Computed values

r²SCAN+rVV10 gives a surface Ga atom (bonded to 3 N, and to C of the adsorbate; 0.1 Å above the adsorbate-free surface's top heavy atom; one of 2 alike) beside reacted AlMe3 (split into CH3Al (on Ga and N) and 2 × CH3 (on Ga)) on bare GaN (10$\bar{1}$0) substrate (adsorbed at an areal density of 1.01/nm²) (remark: other products may be lower) a Ga-N bond length (min) of 1.96 Å, a d$_{max}$(Ga–N) of 2.03 Å and a surface–adsorbate Ga–C bond length of 1.98 Å.